Simulation summary

We ran DFT (r2SCAN) on HfZrMoPt (No. 99) and found that its DOS at the Fermi level is 0.63 per eV per atom. When Y2ScRhAl3Si2 (No. 38) is calculated with DFT (r2SCAN), the DOS at the Fermi level is 0.28 per eV per atom. We ran DFT (r2SCAN) on Y2PdAg (No. 225) and found that its DOS at the Fermi level is 0.70 per eV per atom. We ran DFT (r2SCAN) on Mg2AlSn (No. 139) and found that its DOS at the Fermi level is 0.36 per eV per atom. When La3Au2Zn3 (No. 63) is calculated with DFT (r2SCAN), the DOS at the Fermi level is 0.79 per eV per atom. We ran DFT (r2SCAN) on HfNi15Sn4 (No. 123) and found that its DOS at the Fermi level is 0.44 per eV per atom. We ran DFT (r2SCAN) on Tc3Ru (No. 194) and found that its DOS at the Fermi level is 0.89 per eV per atom. We ran DFT (r2SCAN) on ZnIn2Ga6 (No. 10) and found that its DOS at the Fermi level is 0.36 per eV per atom. When AgZrTiS4 (No. 44) is calculated with DFT (r2SCAN), the DOS at the Fermi level is 0.31 per eV per atom. We ran DFT (r2SCAN) on Nb4AlC2S (No. 187) and found that its DOS at the Fermi level is 0.29 per eV per atom. When ZrIr (No. 221) is calculated with DFT (r2SCAN), the DOS at the Fermi level is 0.86 per eV per atom. We ran DFT (r2SCAN) on Pt8InGa2 (No. 12) and found that its DOS at the Fermi level is 0.57 per eV per atom.